DFT results

At the r²SCAN+rVV10 level, a (1 1 0)-oriented NbRh surface (P4/mmm) shows a work function of 4.5 eV.

According to HSE (33% exact exchange) defect and phase energies with PBEsol corrections in mass action, 400 °C-annealed InAs with a GaAs content of 47% and zinc doping of 10^18.5 cm⁻³ (growth conditions: 850 °C, anion share 0.6, 10^−1 bar hydrogen) (remark: in holes, at the solubility limit) has a log₁₀(doping limit/cm⁻³) of 19.90.